* PdCs$_2$TeSe (No. 26): r²SCAN+D3(BJ) average volume per atom 35 Å³/atom
* In5N2PAs2 (R3m), (11-20) surface, 7.9 Å film: r2SCAN surface formation energy 0.4 J/m²
* CoCr$_2$ (No. 139), (0 0 1) face, 11.1 Å film: r²SCAN-L density of electronic states g(E) within roughly 0.2 eV on either side of the Fermi level 1.065 states/eV per atom
* CuCaO$_2$ (No. 63), (0 0 1) face, 3.8 Å film: r²SCAN+D3(BJ)-ATM E$_{vac}$ − E$_{VBM}$ 4.6 eV